Computed values

| crystal | space group | method | result |
|---|---|---|---|
| Ca4 Co1 O6 | R-3c | r²SCAN+U | absolute value of the nuclear quadrupole coupling constant of oxygen 6.23 MHz; position of the highest-frequency peak in the oxygen NQR spectrum 1.84 MHz |
| Au1 Br6 Cs2 Mn1 | I4/mmm | r²SCAN+U+rVV10 | absolute value of the nuclear quadrupole coupling constant of manganese 49.4 MHz; position of the highest-frequency peak in the manganese NQR spectrum 14.8 MHz |
| Br4 Fr2 Se1 | I4/mmm | r²SCAN+rVV10 | absolute value of the nuclear quadrupole coupling constant of bromine 293 MHz; position of the highest-frequency peak in the bromine NQR spectrum 147 MHz |
| Ba2 Si5 Sr2 Zn3 | P-6m2 | DFT-r2SCAN | absolute value of the nuclear quadrupole coupling constant of strontium 10.4 MHz; position of the highest-frequency peak in the strontium NQR spectrum 1.73 MHz |
| B2 Mo1 Ni1 W1 | Imm2 | DFT-r2SCAN | absolute value of the nuclear quadrupole coupling constant of boron 0.481 MHz; position of the highest-frequency peak in the boron NQR spectrum 0.252 MHz |
| Cs1 Gd1 Se1 Te1 | P63mc | r²SCAN+rVV10 | absolute value of the nuclear quadrupole coupling constant of gadolinium 84.9 MHz; position of the highest-frequency peak in the gadolinium NQR spectrum 42.5 MHz; electric field gradient (EFG) Vzz at tellurium nuclei 1.32 ×10²¹ V/m²; electric field gradient asymmetry η at the tellurium nucleus 0.02; electric field gradient (EFG) Vzz at selenium nuclei -1.09 ×10²¹ V/m²; electric field gradient asymmetry η at the selenium nucleus 0.04 |
| Cs1 I1 Li2 Te1 | I4mm | r²SCAN+rVV10 | absolute value of the nuclear quadrupole coupling constant of iodine 33.2 MHz; position of the highest-frequency peak in the iodine NQR spectrum 9.97 MHz |
| Ag2 Ca1 F8 Zr1 | I-4 | DFT-r2SCAN | absolute value of the nuclear quadrupole coupling constant of zirconium 16.3 MHz; position of the highest-frequency peak in the zirconium NQR spectrum 4.88 MHz |
| Ge1 Nb1 Ti1 | I4/mmm | DFT-r2SCAN | absolute value of the nuclear quadrupole coupling constant of niobium 21.7 MHz; position of the highest-frequency peak in the niobium NQR spectrum 3.48 MHz; electric field gradient (EFG) Vzz at germanium nuclei -3.65 ×10²¹ V/m²; electric field gradient asymmetry η at the germanium nucleus 0.00; absolute value of the nuclear quadrupole coupling constant of germanium 17.3 MHz; position of the highest-frequency peak in the germanium NQR spectrum 2.88 MHz |
| MgZn2Sb2 | P-3m1 | DFT-r2SCAN | absolute value of the nuclear quadrupole coupling constant of zinc 0.173 MHz; position of the highest-frequency peak in the zinc NQR spectrum 0.052 MHz; electric field gradient (EFG) Vzz at antimony nuclei 3.89 ×10²¹ V/m²; electric field gradient asymmetry η at the antimony nucleus 0.00; absolute value of the nuclear quadrupole coupling constant of antimony 51.1 MHz; position of the highest-frequency peak in the antimony NQR spectrum 15.3 MHz |
| Cl3 Cs2 K1 | P-3m1 | r²SCAN+rVV10 | absolute value of the nuclear quadrupole coupling constant of potassium 1.48 MHz; position of the highest-frequency peak in the potassium NQR spectrum 0.741 MHz |
| Co1 Ge1 Zn1 | P42/mmc | DFT-r2SCAN | absolute value of the nuclear quadrupole coupling constant of zinc 29.5 MHz; position of the highest-frequency peak in the zinc NQR spectrum 8.16 MHz; electric field gradient (EFG) Vzz at germanium nuclei 18.0 ×10²¹ V/m²; electric field gradient asymmetry η at the germanium nucleus 0.49; absolute value of the nuclear quadrupole coupling constant of germanium 85.5 MHz; position of the highest-frequency peak in the germanium NQR spectrum 14.0 MHz |
| La2Ni3InGe4 | P-4m2 | DFT-r2SCAN | absolute value of the nuclear quadrupole coupling constant of indium 93.8 MHz; position of the highest-frequency peak in the indium NQR spectrum 15.6 MHz |
| Co2 Mn1 Ni5 | Fmm2 | DFT-r2SCAN | absolute value of the nuclear quadrupole coupling constant of cobalt 23.8 MHz; position of the highest-frequency peak in the cobalt NQR spectrum 5.09 MHz |
| C2 Cr2 Sc1 | Fddd | DFT-r2SCAN | absolute value of the nuclear quadrupole coupling constant of chromium 10.8 MHz; position of the highest-frequency peak in the chromium NQR spectrum 5.40 MHz; electric field gradient (EFG) Vzz at carbon nuclei -2.17 ×10²¹ V/m²; electric field gradient asymmetry η at the carbon nucleus 0.67 |
| K1 Sc1 Se5 U1 | Cmcm | r²SCAN+rVV10 | absolute value of the nuclear quadrupole coupling constant of scandium 8.95 MHz; position of the highest-frequency peak in the scandium NQR spectrum 1.90 MHz |